DFT results

LAK on r2SCAN geometries predicts that an O atom (bonded to 1 In and 2 Ga at 1.85 to 2.20 Å) in low-density a-InGaZnO4 model with ρ = 5.24 g·cm⁻³ (defect-free, melt-quenched sample 1) (remark: such values missed their lab check; a learned potential made the glass) has a quadrupole coupling C_Q of ¹⁷O of 5.10 MHz.